Computed values

Compound & Space group & Case & Theory & Result \\
\hline
Co4Pt5 & I4/mmm & Au substituting for Pt (next to 8 Co and 4 Pt), 1 in 15 & SCAN+rVV10 & density of states within about 0.4 eV of the Fermi level 0.732 states/eV per atom; spin polarisation near the Fermi level -47.83 %; largest spin moment on one atom 2.169 μB \\
titanium trialuminide (TiAl3) & I4/mmm & aluminum-site niobium (site 3 of 5), 4.17% Nb & r2SCAN & density of states within about 0.4 eV of the Fermi level 0.392 states/eV per atom \\
GaPd14Mn & P4/mmm & neutral missing palladium atom (site 5 of 5), 32-atom cell & PBEsol & density of states within about 0.4 eV of the Fermi level 1.177 states/eV per atom; spin polarisation near the Fermi level 4.90 %; largest spin moment on one atom 3.925 μB \\
beta-chromium heminitride & P-31m & - & LDA & density of states within about 0.4 eV of the Fermi level 1.052 states/eV per atom \\
AlCo2Si2 & P-3m1 & cobalt-site antimony, 1 in 12 & r2SCAN & density of states within about 0.4 eV of the Fermi level 0.253 states/eV per atom \\
Ga3Zn3Mg10 & P-62m & - & SCAN & density of states within about 0.4 eV of the Fermi level 0.351 states/eV per atom \\
Sc4Mg5 & I4/mmm & magnesium-site indium (next to 8 Mg and 4 Sc), 10% In & PBEsol & density of states within about 0.4 eV of the Fermi level 0.969 states/eV per atom \\
Al3CuAuNiZr3 & P3 & neutral interstitial boron, 27-atom cell & MS-B86bl & density of states within about 0.4 eV of the Fermi level 0.511 states/eV per atom \\
Rb4K2AsBi & P3m1 & - & optB88-vdW & density of states within about 0.4 eV of the Fermi level 0.874 states/eV per atom \\
potassium hexachloroniobate(IV) (K2NbCl6) & P4/mnc & - & PBEsol & density of states within about 0.4 eV of the Fermi level 0.768 states/eV per atom \\
HfTiPd4Al2 & P-6m2 & - & HSE06 & density of states within about 0.4 eV of the Fermi level 0.453 states/eV per atom \\
Sc4SiAsS2 & P2/m & silicon-site zinc, 1 in 4 & r2SCAN & density of states within about 0.4 eV of the Fermi level 0.331 states/eV per atom \\